Calculated properties

Within B3LYP-D4/C-PCM, the aqueous-phase TS2 for H3O⁺ acid hydrolysis of the Ge-O bond in the GeO2 model cluster Ge(OH)3-OGe(OH)3 (6 further explicit waters, etchant at 1 mol/L, associative path; at this point: H transfer) is found to have an internuclear distance of the scissile Ge–O bond to the leaving group of 1.905 Å and an imaginary-mode frequency νi (magnitude) of 574 1/cm. Within r2SCAN meta-GGA, the N_Se-Cl_Se associate in ZnSe (zinc(II) selenide) (net charge 0 e) (remark: such values missed their lab check, which had only other elements) is found to have an initial-state chemical shift of the zinc 2p binding energy for one atom 1.6 Å from the centre of the defect, referenced to the perfect lattice of -0.06 eV, an initial-state Zn 2p core-level shift (CLS) in binding energy vs. pristine bulk, mean over 2 atoms 2.8 Å from the defect centre of -0.44 eV, an initial-state Zn 2p core-level shift (CLS) in binding energy vs. pristine bulk, mean over 2 atoms 3.2 Å from the defect centre of 0.21 eV, an initial-state chemical shift of the zinc 2p binding energy for one atom 3.9 Å from the centre of the defect, referenced to the perfect lattice of -0.44 eV, an initial-state chemical shift of the zinc 2p binding energy for one atom 4.4 Å from the centre of the defect, referenced to the perfect lattice of 0.27 eV and an initial-state Se 3d core-level shift (CLS) in binding energy vs. pristine bulk, mean over 2 atoms 4.4 Å from the defect centre of -0.11 eV. In on Al's site near the interface of Al2O3 on As-terminated In0.5Ga0.5As(001) (a-Al2O3, 0.4 Å from interface 1 = upper As-terminated In0.5Ga0.5As(001) surface in contact with Al2O3, 4×O coordination) was studied in HSE06 hybrid DFT (remark: one site in one model; shallow levels aren't counted; includes a wider rearrangement of the stack), where its energetically favoured charge state with EF at the top of the In0.5Ga0.5As valence band equals 0.00 e and its lowest-energy charge state with the Fermi level at the In0.5Ga0.5As CBM equals -2 e. Within r2SCAN meta-GGA, an O atom (bonded to 2 In and 1 Ga; 3.13 Å from the defect) at an O vacancy with one H 2.4 Å away (charge -1; as H on metal; the missing O was bonded to 1 In, 1 Ga and 2 Zn; the metals nearest to the vacant site are Zn at 1.5 Å, Zn at 1.6 Å, In at 2.0 Å, Ga at 3.0 Å and Ga at 3.6 Å) in a-In–Ga–Zn–O with cation ratio In:Ga:Zn = 1:1:2 (remark: such values missed their lab check; a learned potential made the glass; it may ionize in a larger cell; metals trap two of the electrons, and in HSE06 such forms are almost never as stable as charge +1; includes a lasting rearrangement of the glass) is found to have a nuclear quadrupole coupling constant C_Q of ¹⁷O of 4.80 MHz and an electric field gradient asymmetry parameter of 0.72. Within binary-encounter-Bethe (BEB) theory on Hartree-Fock orbitals with an ωB97M-V threshold, gaseous AlCl3(C2H4) (name: trichloro(ethylene)aluminium) (remark: not checked against measurements) is found to have an electron-impact TICS at 12 eV of 0.102 Å². Within r2SCAN ΔSCF on r2SCAN+rVV10 geometries, a C atom (in C2H6N; bonded to 3 H and N; one of 2 alike) of reacted Ta(NMe2)5 (split into C8H24FN4Ta (with F from the slab, with no bond to the surface) and C2H6N (on Si)) on F/Si(100)-(2×1) (1 ML, one F per dimer atom) (surface coverage 0.85 nm⁻²) (remark: not checked against measurements; other products may be lower) is found to have a core-level C 1s binding-energy shift relative to C bonded to 3 H and N in gaseous Ta(NMe2)5 of 0.51 eV, an initial-state part of the C 1s shift (relative to C bonded to 3 H and N in gaseous Ta(NMe2)5) of 1.72 eV and a final-state (screening) part of the C 1s shift (relative to C bonded to 3 H and N in gaseous Ta(NMe2)5) of -1.21 eV. Within r2SCAN meta-GGA, the F_C-Al_Si associate in 4H-silicon carbide [P6_3mc] (4H polytype, charge 0, on the C site with 4 Si at 1.89 Å and the Si site with 4 C at 1.89 to 1.90 Å, atom: C with 3 Si at 1.85 to 1.86 Å and 1 Al at 1.93 Å, 1.9 Å from the defect) is found to have a net Bader charge on C in the ground state of -2.78 e and a shift in the QTAIM atomic charge of C from its value in the defect-free crystal of -0.05 e. An ordered monolayer of the amine C8H19N (R-NH2 → RNH2*, R = octyl) on bare hexagonal La2O3(0001) (2-molecule cell, 3.74 molecules/nm²) was studied in rev-vdW-DF2 (remark: not checked against measurements), where its per-molecule reaction energy ΔEr (from the uncoated surface and gaseous reactant, ΔEr < 0 favorable) equals -1.29 eV and its ΔE_rxn per unit area (vs uncoated surface + gas, negative if exothermic) equals -4.8 eV/nm². A Cl atom (bonded to Ta, and to Ti of the surface) of intact adsorbed TaCl5 on fully oxygen-covered TiN(111), with the O adatoms extending the N sublattice and a third of them carrying H (surface coverage 1.08 nm⁻²) was studied in r2SCAN+rVV10 (remark: an idealized termination; a bond of the surface opens), where its chlorine–tantalum bond length equals 2.55 Å, its adsorbate–surface Cl–Ti bond length equals 2.40 Å and its height along the surface normal, measured from the adsorbate-free slab's topmost heavy atom equals 2.9 Å. Within r2SCAN+rVV10, the reaction As-As + H2 → As-H + H-As of one molecule with one As-As bond in amorphous phase of As2Se3 (at one 2.54 Å bond picked as typical, with the attacked As bonded to 2 Se and 1 As, and the leaving As to 2 Se and 1 As at angles of 86° and 96° to the bond, at the transition state) (remark: a learned potential made the glass) is found to have an imaginary frequency ν‡ with the rest of the glass network frozen of 443 1/cm, a distance between the attacked and leaving As atoms of 3.03 Å, an As···H separation of the attacked centre and the guest molecule's attacking atom of 1.99 Å, a distance of the transferred hydrogen from the incoming molecule's attacking hydrogen of 0.92 Å and a distance of the transferred hydrogen atom from the leaving arsenic atom of 1.83 Å. Within LDA on r2SCAN+rVV10 geometries, a tetragonal P4mm PbZr0.5Ti0.5O3(001) ferroelectric capacitor with V(001) electrodes under short-circuit boundary conditions (16 cation planes thick, ending in (Zr,Ti)O2 below and PbO above, ordered alloy, bcc V strained to fit the film, single domain, polarized toward the top interface) (remark: not checked against measurements; the electrode is strained by up to 5.3%; a band edge is near the Fermi level in r2SCAN+rVV10, so carriers may spill into the film) is found to have an internal electric field along the film normal (positive along the polarization) of 1.3 MV/cm. SiH4* dissociation into SiH3* + H* on the Ir(211) surface at an acac coverage of 1.6 nm⁻² (1.82 nm² cell, acac: acetylacetonate) was studied in RPBE//rev-vdW-DF2 (remark: the layer rearranges into a lower form than its reference; it may split as it lands; the layer has a lower arrangement that the search missed; counts from the reactant's rearranged layer; the search may have missed a lower arrangement of the layer; the saddle is mainly another motion than the bond's breaking; further bonds break past the saddle; the reactant is unbound in this method, so this means little), where its barrier height from the adsorbed reactant to the transition state equals 1.09 eV. Ga on Al's site next to a vacancy of Al in wurtzite AlN [P63mc] (charge 0, spin 3/2, about Cs symmetry, nucleus: Ga with 4 N at 1.92 to 1.95 Å, part of the defect, 3.75 Å from the atom with the most spin) was studied in DD-PBE0 on HSE06 geometries, where its ⁶⁹Ga quadrupole coupling constant equals -7.87 MHz and its integrated spin magnetization in the atom's Voronoi volume equals -0.002 electrons. SrF2 [Fm-3m] (fluorite-type structure, in tension along [110], other stresses relaxed) was studied in r2SCAN meta-GGA, where its energy relative to the unstrained structure at 1% tensile strain equals 0.4 meV per atom, its energy relative to the unstrained structure at 2.5% tensile strain equals 2.7 meV per atom, its energy relative to the unstrained structure at 5% tensile strain equals 10.6 meV per atom, its energy relative to the unstrained structure at 7.5% tensile strain equals 23.1 meV per atom, its energy relative to the unstrained structure at 10% tensile strain equals 39.6 meV per atom and its energy relative to the unstrained structure at 12.5% tensile strain equals 59.4 meV per atom. Within CCSD(T)//ωB97X-D3(BJ), the homogeneous gas-phase protolytic reaction between MoCl3F and HF producing MoCl2F2 and HCl (remark: the same calculation in ωB97M-V missed its lab check on activation energies; its basis overbinds saddles with such heavy atoms, so the barrier is probably too low) is found to have an activation enthalpy at 298 K relative to the separated reactants on the triplet surface of 40.4 kJ/mol. Al on Hf's site next to Si on Hf's site in monoclinic HfO2 [P21/c] (charge 0, spin 1/2, about C1 symmetry, nucleus: O with 1 Si at 1.66 Å and 2 Hf at 2.19 to 2.71 Å, 2.13 Å from the atom with the most spin) was studied in r2SCAN on HSE06 geometries (remark: a lower, rearranged state exists; in a test radical the isotropic part was over 25% off the all-electron value), where its a_iso(¹⁷O) equals -82.7 MHz and its anisotropic part b of the ¹⁷O hyperfine interaction (A∥ = a_iso + 2b) equals -59.8 MHz.